Computed values

[r²SCAN] Ba₃Pt₄Sn₄ [#217]: distance between the nearest platinum and tin atoms = 2.62 Å, distance between the nearest barium and platinum atoms = 3.45 Å
[r²SCAN] Sc₁₂Ni₆Al [#204]: smallest nickel–nickel separation d_min = 2.33 Å, distance between the nearest scandium and nickel atoms = 2.45 Å, distance between the nearest scandium and aluminum atoms = 3.16 Å
[r2SCAN+rVV10] Ba2Al2S5 [C2/c]: distance between the nearest aluminum and sulfur atoms = 2.18 Å, distance between the nearest barium and sulfur atoms = 3.09 Å
[r2SCAN+rVV10] Pd₃AuBi₈ [#148]: distance between the nearest palladium and bismuth atoms = 2.77 Å, distance between the nearest gold and bismuth atoms = 2.87 Å
[r2SCAN+rVV10] KLiScCl₅ [#15]: distance between the nearest lithium and chlorine atoms = 2.32 Å, distance between the nearest scandium and chlorine atoms = 2.48 Å, distance between the nearest potassium and chlorine atoms = 3.06 Å
[r2SCAN+U] Tl₂CuCoF₆ [#139]: distance between the nearest copper and fluorine atoms = 1.89 Å, distance between the nearest cobalt and fluorine atoms = 2.04 Å, distance between the nearest thallium and fluorine atoms = 2.90 Å
[r²SCAN] BaRu₄Ge₄ [#87]: distance between the nearest ruthenium and germanium atoms = 2.42 Å, distance between the nearest barium and germanium atoms = 3.50 Å
[r2SCAN+rVV10] C₄H₄BaO₆ [#14]: distance between the nearest hydrogen and oxygen atoms = 0.98 Å, distance between the nearest hydrogen and carbon atoms = 1.09 Å, distance between the nearest carbon and oxygen atoms = 1.25 Å, distance between the nearest barium and oxygen atoms = 2.66 Å